Computed values

We ran r2SCAN on scheelite-type BaWO4 (space group I41/a) and found that its ν of the strongest IR band is 811 cm⁻¹, its integrated intensity of the strongest infrared absorption band is 1921 km/mol, its sum of infrared (IR) band intensities is 3493 km/mol and its highest polar LO phonon frequency is 901 cm⁻¹. We ran r2SCAN on SrMg2MoN4 (space group Pmn2_1, orthorhombic) and found that its ν of the strongest IR band is 734 cm⁻¹, its integrated intensity of the strongest infrared absorption band is 2235 km/mol, its sum of infrared (IR) band intensities is 8464 km/mol and its highest polar LO phonon frequency is 905 cm⁻¹. When NaLi3(NH2)4 (space group I-4) is calculated with r2SCAN, the ν of the strongest IR band is 381 cm⁻¹, the integrated intensity of the strongest infrared absorption band is 1775 km/mol, the sum of infrared (IR) band intensities is 3603 km/mol and the highest polar LO phonon frequency is 3486 cm⁻¹. We ran r2SCAN on Rb2Ni3S4 (space group Fmmm, orthorhombic) and found that its ν of the strongest IR band is 93 cm⁻¹, its integrated intensity of the strongest infrared absorption band is 73.6 km/mol, its sum of infrared (IR) band intensities is 358 km/mol and its highest polar LO phonon frequency is 364 cm⁻¹. When SrYAl3O7 (space group Cmm2) is calculated with r2SCAN, the ν of the strongest IR band is 760 cm⁻¹, the integrated intensity of the strongest infrared absorption band is 837 km/mol, the sum of infrared (IR) band intensities is 7722 km/mol and the highest polar LO phonon frequency is 976 cm⁻¹. When InOCl (space group Pmmn, orthorhombic) is calculated with r²SCAN+rVV10 and r²SCAN, the ν of the strongest IR band is 488 cm⁻¹, the integrated intensity of the strongest infrared absorption band is 506 km/mol, the sum of infrared (IR) band intensities is 1201 km/mol and the highest polar LO phonon frequency is 610 cm⁻¹. We ran r²SCAN+U and PBEsol+U on Sr3TiVO7 (space group I4mm, tetragonal) and found that its ν of the strongest IR band is 130 cm⁻¹, its integrated intensity of the strongest infrared absorption band is 6663 km/mol, its sum of infrared (IR) band intensities is 18746 km/mol and its highest polar LO phonon frequency is 729 cm⁻¹. When Ca4TiN4 (space group P-1, triclinic) is calculated with r2SCAN, the ν of the strongest IR band is 539 cm⁻¹, the integrated intensity of the strongest infrared absorption band is 1910 km/mol, the sum of infrared (IR) band intensities is 10237 km/mol and the highest polar LO phonon frequency is 730 cm⁻¹. When Ga2Te2Se (space group Cc) is calculated with r²SCAN+rVV10 and r²SCAN, the ν of the strongest IR band is 221 cm⁻¹, the integrated intensity of the strongest infrared absorption band is 127 km/mol, the sum of infrared (IR) band intensities is 882 km/mol and the highest polar LO phonon frequency is 258 cm⁻¹. We ran r²SCAN+U and HSE06 on Mg2VF6 (space group P42/mnm) and found that its ν of the strongest IR band is 456 cm⁻¹, its integrated intensity of the strongest infrared absorption band is 1019 km/mol, its sum of infrared (IR) band intensities is 2316 km/mol and its highest polar LO phonon frequency is 602 cm⁻¹. We ran r²SCAN+U and PBEsol+U on La5Mo4O16 (space group P1, triclinic) and found that its ν of the strongest IR band is 574 cm⁻¹, its integrated intensity of the strongest infrared absorption band is 1667 km/mol, its sum of infrared (IR) band intensities is 28318 km/mol and its highest polar LO phonon frequency is 755 cm⁻¹. We ran r²SCAN+rVV10 and r²SCAN on POF (space group P21) and found that its ν of the strongest IR band is 751 cm⁻¹, its integrated intensity of the strongest infrared absorption band is 673 km/mol, its sum of infrared (IR) band intensities is 1892 km/mol and its highest polar LO phonon frequency is 1000 cm⁻¹. When pyrite-type MgSe2 (space group Pa-3, cubic) is calculated with r2SCAN, the ν of the strongest IR band is 233 cm⁻¹, the integrated intensity of the strongest infrared absorption band is 390 km/mol, the sum of infrared (IR) band intensities is 810 km/mol and the highest polar LO phonon frequency is 296 cm⁻¹. When Ba4BiSbO (space group I4mm, tetragonal) is calculated with r²SCAN+rVV10 and r²SCAN, the ν of the strongest IR band is 209 cm⁻¹, the integrated intensity of the strongest infrared absorption band is 1429 km/mol, the sum of infrared (IR) band intensities is 2929 km/mol and the highest polar LO phonon frequency is 257 cm⁻¹. We ran r2SCAN on La2O2(CN2) (space group P-3m1, trigonal) and found that its ν of the strongest IR band is 2095 cm⁻¹, its integrated intensity of the strongest infrared absorption band is 4316 km/mol, its sum of infrared (IR) band intensities is 8687 km/mol and its highest polar LO phonon frequency is 2190 cm⁻¹. When Ag2ScInO4 (space group P-3m1, trigonal) is calculated with r2SCAN, the ν of the strongest IR band is 324 cm⁻¹, the integrated intensity of the strongest infrared absorption band is 1783 km/mol, the sum of infrared (IR) band intensities is 5203 km/mol and the highest polar LO phonon frequency is 671 cm⁻¹.